When neutral interstitial P in K$_{2}$P$_{3}$ (Fmmm, no. 69) (supercell size: 30 atoms) is calculated with PBEsol, the calculated gap between filled and empty levels is 0.000 eV.
We ran PBEsol on SrNiAl$_{2}$ (R$\bar{3}$m, no. 166) and found that its density of states within about 0.2 eV of the Fermi level is 0.758 states/eV per atom, its mean Fermi velocity is 3.955 10⁵ m/s, its shear modulus (Hill average) is 35.57 GPa, its Young's modulus (Hill average) is 88.67 GPa, its elastic constant C11 is 151.7 GPa and its elastic constant C12 is 33.85 GPa.
We ran PBEsol on HfTiPd$_{4}$Al$_{2}$ (P$\bar{6}$m2, no. 187) and found that its lowest optical phonon at the zone centre (negative if imaginary) is 75.17 cm⁻¹.
We ran RS-DDH on Ag-site Pb in Rb$_{2}$AgBr$_{3}$ (Pnma, no. 62) (1/8 substitution) and found that its calculated gap between filled and empty levels is 2.814 eV, its net spin moment of the cell is 1 μB and its largest spin moment on one atom is 0.319 μB.
We ran PBEsol on Ti$_{2}$Co$_{3}$Ga (P$\bar{3}$m1, no. 164) and found that its lowest optical phonon at the zone centre (negative if imaginary) is 100.9 cm⁻¹.
When the (1 0 0) surface of FePd$_{3}$ (I4/mmm, no. 139) (film thickness 3.8 Å) is calculated with r2SCAN, the density of states within about 0.2 eV of the Fermi level is 0.741 states/eV per atom, the spin polarisation near the Fermi level is -61.45 % and the largest spin moment on one atom is 3.611 μB.
We ran rVV10 on InGa5Se2S4 (Cm) and found that its volume is 24.4 Å³ per atom.
When the (1 0 0) surface of Sr$_{2}$MgIn$_{2}$ (P4/mbm, no. 127) (film thickness 15.8 Å) is calculated with vdW-DF2, the calculated band gap is 0.00 eV.
Experimentally, Co0.75Se (alloy, γ) has a formation enthalpy of -71.4 kJ/mol (873 K result recalculated to 298 K with estimated heat capacity, isopiestic vapour pressure). When monoclinic Co$_{3}$Se$_{4}$ is calculated with r2SCAN, the formation energy is -0.31 eV per atom.
When Pt-site Cu in Pt$_{2}$Al (Fm$\bar{3}$m, no. 225) (1/16 substitution) is calculated with PBEsol, the substitution energy is 1.05 eV.
We ran LDA on a neutral Zn vacancy (site 3 of 4) in Mg$_{4}$Zn$_{4}$S$_{7}$Se (Pm, no. 6) (supercell size: 32 atoms) and found that its net spin moment of the cell is 1.926 μB and its largest spin moment on one atom is 0.284 μB.
We ran HSE06 on neutral H at an interstitial site in Zr$_{7}$C$_{2}$N$_{5}$ (C2/m, no. 12) (42-atom supercell, elemental reference states) (remark: doubtful: it includes the strain energy of another functional's geometry) and found that its formation energy is 1.19 eV.